First-principles data

r2SCAN predicts that anatase-phase TiO₂ (space group I41/amd) with 3.12% of the Ti atoms replaced by W (9.1×10²⁰ cm⁻³) (periodic array of neutral dopants, at the undoped r2SCAN lattice, no spin-orbit coupling) (remark: the same calculation in HSE06 missed its lab check) has an electron optical effective mass of 1.15 mₑ and a Drude plasma frequency of 1.48 eV.

r2SCAN on r2SCAN+rVV10 geometries gives Br-doped 2H-MoTe₂ (P63/mmc) with 1.56% of Te sites substituted (4.1×10²⁰ cm⁻³) (bulk layered crystal, periodic array of neutral dopants, at the undoped r2SCAN+rVV10 lattice, site symmetry 3m, no spin-orbit coupling) (remark: the same calculation in HSE06 missed its lab check; another form is close in energy, and other methods may prefer it; the sampled k-points may miss some valleys) an electron optical effective mass of 0.623 mₑ and a Drude plasma frequency of 0.947 eV.

TASK on r2SCAN geometries gives Sb-doped rutile GeO₂ (P42/mnm) with 4.17% of the Ge sites substituted (1.5×10²¹ cm⁻³) (periodic array of neutral dopants, at the undoped r2SCAN lattice, no spin-orbit coupling) (remark: the same calculation in HSE06 missed its lab check) an electron optical effective mass of 0.486 mₑ and a Drude plasma frequency of 2.06 eV.

TASK on r2SCAN+rVV10 geometries gives HfS₂(P-3m1):Cl_S 5.56%, 1.7×10²¹ cm⁻³ (bulk layered crystal, periodic array of neutral dopants, at the undoped r2SCAN+rVV10 lattice, no spin-orbit coupling) (remark: the same calculation in HSE06 missed its lab check) an electron optical effective mass of 0.786 mₑ and a Drude plasma frequency of 1.70 eV.

HSE06 on r2SCAN geometries gives anatase TiO2 (I41/amd) with Sb on 6.25% of the Ti sites (1.8×10²¹ cm⁻³) (periodic array of neutral dopants, at the undoped r2SCAN lattice, no spin-orbit coupling) (remark: this method missed its lab check) an electron optical effective mass of 0.974 mₑ and a Drude plasma frequency of 1.61 eV.

HSE06 on r2SCAN geometries gives hexagonal ZnO (P63mc) with Hf substituting for 6.25% of the Zn atoms (2.6×10²¹ cm⁻³) (periodic array of neutral dopants, at the undoped r2SCAN lattice, site symmetry 3m, no spin-orbit coupling) (remark: this method missed its lab check; another form is close in energy, and other methods may prefer it) an electron optical effective mass of 0.689 mₑ and a Drude plasma frequency of 3.25 eV.